r²SCAN run on O at the coincidence interface of W(001) with TiN(001), most stable site, one solute atom per 0.80 nm², matched at 8:9 surface cells, rotated by 45°, TiN strained by -0.2% and -0.2% (remark: an idealized interface, with no sites tried inside the TiN) finished: shortest O-W distance from the solute = 2.08 Å, shortest O-Ti distance from the solute = 2.11 Å, shortest O-N distance from the solute = 2.59 Å, Bader charge of the O solute = -1.24 e, Voronoi volume of the O solute = 13.7 Å³
r²SCAN run on O at the bcc W Σ9 (114)[1-10] symmetric tilt GB, most stable site, solute coverage of 1 atom per 0.85 nm² finished: shortest O-W distance from the solute = 2.07 Å, Bader charge of the O solute = -1.28 e, Voronoi volume of the O solute = 12.2 Å³